[PBEsol on HSE06 geometries] cubic yttrium oxide (space group Ia-3), defect pair of N at the O position and N at the O position, charge -1, spin 1/2, about C2 symmetry, nucleus: Y with 1 N at 2.29 Å and 5 O at 2.29 to 2.34 Å, 2.29 Å from the atom with the most spin, mean of 2 alike (remark: this charge is never the stable one; the isotropic part lacks core polarization): isotropic HFCC of ⁸⁹Y = 1.82 MHz, anisotropic ⁸⁹Y hyperfine parameter b (A∥ = a + 2b) = -0.29 MHz